HSE06 on r2SCAN geometries run on amorphous indium gallium zinc oxide with an atomic ratio of In:Ga:Zn = 1:3:2, O atom (bonded to 1 In, 1 Ga and 1 Zn; 2.15 Å from the defect) at an O vacancy (charge +2; the missing O was bonded to 3 Ga; nearest metals Ga at 1.7 Å, Ga at 1.9 Å, Zn at 3.1 Å, Zn at 3.3 Å and Ga at 3.4 Å) (remark: such values missed their lab check; a learned potential made the glass; includes a lasting rearrangement of the glass; the sign means little, as η is near 1) finished: oxygen-17 quadrupolar coupling C_Q = 5.43 MHz
HISS run on O_i defect in amorphous In-Zn oxide, cation ratio In:Zn = 5:1, site that at defect charge 0 hosts a peroxo group, with two O–In bonds of 2.16 and 2.24 Å from one O and two of 2.16 and 2.28 Å from the other (remark: a learned potential made the glass; not checked against measurements, and a related check on crystals missed; a single hole may be bound too weakly; one site in one model; includes a lasting rearrangement of the glass) finished: defect correlation energy U_eff = -1.06 eV
RPBE + defect scattering theory run on Ru [P63/mmc, no. 194], Mn_Ru defect (remark: it's magnetic in only some functionals) finished: average residual resistivity per at.% over crystal directions, dilute limit = 2.11 μΩ cm per at.%
rev-vdW-DF2 run on Se adatom on freestanding monolayer 1T-HfSe2 (remark: depends on the cell's size; not checked against measurements) finished: formation energy for q = 0 with μ_Se = E(bulk Se) = 0.88 eV, formation energy of the neutral defect under Hf-rich conditions = 2.79 eV, formation energy of the neutral defect under Se-rich conditions = 0.88 eV
r2SCAN+rVV10 run on HNiPr2 on hydroxylated α-cristobalite SiO2(101) with 4.9 Q3 silanols per nm², adsorbed as the whole molecule, 0.61 per square nanometre finished: sum of the net atomic Bader charges over the adsorbate = 0.11 e, adsorbate-induced shift of the vacuum level = -0.56 eV
r2SCAN ΔSCF on r2SCAN+rVV10 geometries run on bare TiN(100), C atom (bonded to 2 N, and to Ti of the surface) of intact adsorbed 1,3-dimethylimidazol-2-ylidene, coverage 0.86 per nm² (remark: its lab check passed, but had no case like this; the hole is probably overscreened in this small cell) finished: BE(C 1s) relative to the Fermi edge with single-line experimental calibration = 285.80 eV
ωB97M-V//ωB97X-D3(BJ) run on the gas-phase dissociation GeMe(vinyl)⁻ → Ge(vinyl)⁻ + CH3 (remark: not checked against measurements) finished: D(0 K) = 2.50 eV
r2SCAN+rVV10 run on hydroxylated m-HfO2(-111) surface (OH coverage: 2.3 nm⁻² terminal, 2.3 nm⁻² bridging), band of the bend of OH bonded to two Hf (mixed with the bend of CH bonded to two C; the higher in wavenumber of 2 such; one mode per cell) at the reacting site after the step OH* + aniline → NHPh* + H2O, 1.3 nm² surface cell (remark: not checked against measurements; the product may have lower forms) finished: IIR per cell (E ⊥ surface) = 12 km/mol
r2SCAN-D4//ωB97X-D3(BJ) run on dissociative attachment process e + TaCl4(NC4H8) → Cl⁻ + TaCl3(NC4H8) in the gas phase, ligand: pyrrolidino (remark: not checked against measurements) finished: thermodynamic energy threshold E_thr at 0 K = 0.47 eV
ωB97M-V/C-PCM//B3LYP-D4 run on Si-O bond breaking by HF(aq) in SiO2 modeled as a Si(OSiH3)2(OCH3)-OSiH3 cluster, extra explicit waters: 3, etchant: 1 M, mechanism: associative (remark: this method missed its lab check; the change with temperature is unreliable) finished: log10 of the reaction rate per bond in 1/s from the Eyring equation at 80 °C with 1 M etchant = 0.5
unimolecular rate theory on ωB97M(2)//PBE0-D3(BJ) run on gaseous cyclo[CH2CHCHCH2CHCHCHCH], 10 Pa in N2 carrier gas at 100 Pa (remark: the same calculation in ωB97M-V missed its lab check on main-group rates; faster routes may be missing) finished: log10(k_max / s⁻¹) for total one-step unimolecular decomposition at 100 °C, with k_max an upper bound = -27.5, log10(k_max / s⁻¹) for total one-step unimolecular decomposition at 200 °C, with k_max an upper bound = -18.1, log10(k_max / s⁻¹) for total one-step unimolecular decomposition at 300 °C, with k_max an upper bound = -12.0, log10(k_max / s⁻¹) for total one-step unimolecular decomposition at 400 °C, with k_max an upper bound = -7.6, T(k_tot,upper = 0.01 s⁻¹) for one-step unimolecular decomposition = 600 °C
transition-state theory on r2SCAN-D4//PBE0-D3(BJ) run on gas-phase reaction SiH2(NMe2)2 + HF → SiHF(NMe2)2 + H2 (remark: not checked against measurements; the barrier from the reactants' complex may be much higher) finished: log10 of the pseudo-first-order rate coefficient (s⁻¹) at 200 °C under 100 Pa of the co-reactant = -6.9, log10 of the pseudo-first-order rate coefficient (s⁻¹) at 300 °C under 100 Pa of the co-reactant = -5.4, log10 of the pseudo-first-order rate coefficient (s⁻¹) at 400 °C under 100 Pa of the co-reactant = -4.2
r2SCAN+rVV10 run on AbbA BccB stacking configuration of a parallel InSe bilayer, biaxial strain ε = -1%, site order: bottom to top, uppercase = anion (remark: not checked against measurements) finished: interlayer spacing d (between the facing atomic planes) = 3.142 angstrom, Δφ (electrostatic potential in vacuum, above minus below) = -4.5 mV, interlayer shear mode of rigid layers = 12.4 cm-1, out-of-plane rigid-layer mode frequency = 22.7 cm-1, site-averaged interlayer electrostatic potential difference φ_upper − φ_lower = -4.7 mV, sheet density of electrons donated by the lower layer to the upper layer = 0.36 ×10¹² cm⁻²
ωB97M-V/C-PCM//B3LYP-D4 run on the aqueous cleavage of the Si-Si bond of SiF-Si under the dimer of a nine-atom cage cut from Si(100) and capped with H (a cluster model of silicon) by HF2⁻, 3 further explicit waters, etchant at 1 mol/L, associative path (remark: this method missed its lab check; in ωB97M-V/SMD it lies below a neighboring minimum, so is no barrier from that side) finished: G_rel of the 4th TS (2 hydrogen transfers, 25 °C, zero at separated reactants) = 46.7 kJ mol⁻¹
RPBE//rev-vdW-DF2 run on adlayer of cod on Al-terminated θ-CuAl2(001), 1.83 nm² cell, cod: 1,5-cyclooctadiene (remark: not checked against measurements) finished: average chemisorption or physisorption energy per adsorbate at 0.5 per nm², negative if bound = -0.26 eV, average chemisorption or physisorption energy per adsorbate at 1.1 per nm², negative if bound = -0.25 eV, average chemisorption or physisorption energy per adsorbate at 1.6 per nm², negative if bound = -0.15 eV, average chemisorption or physisorption energy per adsorbate at 2.2 per nm², negative if bound = -0.17 eV, average chemisorption or physisorption energy per adsorbate at 2.7 per nm², negative if bound = 0.03 eV, average chemisorption or physisorption energy per adsorbate at 3.3 per nm², negative if bound = 0.38 eV
ωB97M(2)//PBE0-D3(BJ) run on gas-phase reaction SF3 → SF2 + F (remark: not checked against measurements) finished: bond dissociation enthalpy (BDE) at 298 K = 234.1 kJ mol⁻¹